First-principles data

Compound & Space group & Theory & Theoretical Kane energy of the transition across the least direct gap [eV] \\
\hline
Hg2GeO4 & #70 & r²SCAN & 0.00 \\